{"formula": "Pd2Ni2GeSi3", "sg": "Pm, no. 6", "xc": "PBEsol", "volume per atom [Å3/atom]": 14}
{"formula": "NiAuIn", "sg": "P3m1", "xc": "revPBE", "calculated VBM–CBM gap [eV]": 0.0}
{"formula": "rock-salt SrO", "sg": "Fm-3m", "case": "+2% uniaxial strain along [001], other dimensions held", "xc": "rigid-ion Morse (force field)", "strain energy [meV per atom]": 3.323, "stress along the uniaxial loading direction (positive for tension) [GPa]": 2.987}
{"formula": "W3NbS8", "sg": "P-6m2, no. 187", "case": "+1.5% isotropic strain within the (0001) plane", "xc": "GFN1-xTB (tight binding)", "calculated VBM–CBM gap [eV]": 0.0}
{"formula": "Sr2HfNbO6", "sg": "P4/mmm", "xc": "PBEsol", "volume per atom [Å3/atom]": 13}
{"formula": "MgScPtSi", "sg": "P63mc, no. 186", "xc": "r2SCAN", "average DOS within approximately ±0.2 eV of the Fermi level [states/eV per atom]": 0.250}
{"formula": "Al2PAs", "sg": "Pmn21, no. 31", "case": "+1.6% isotropic strain within the (001) plane", "xc": "PBEsol", "lowest zone-center optical phonon frequency (negative if imaginary) [1/cm]": 73.52, "average high-frequency dielectric constant": 9.063, "directionally averaged long-wavelength refractive index": 3.010}
{"formula": "alpha-trisilicon tetranitride", "observed": "formation enthalpy = -850.9 kJ/mol (α)", "xc": "PET-OMat-S (machine-learned potential)", "formation enthalpy [eV per atom]": -1.2}